Crystal	Space group	Case	Functional	Remark	Surface energy [J/m²]
GaNiV4	Cmmm	(100) surface plane, thickness t = 7.8 Å	WC	doubtful: it includes the strain energy of another functional's geometry	2.6
AlPdLu	P-62m	(10-10) surface plane, thickness t = 18.6 Å	DFT (PBEsol)	-	1.7
AlZnZr2	Amm2	(010) surface plane, thickness t = 6.7 Å	MACE-MPA-0 (machine-learned potential)	-	1.6
Ni4YSb2	P4_2/mnm	(100) surface plane, thickness t = 11.1 Å	DFT (PBEsol)	-	1.3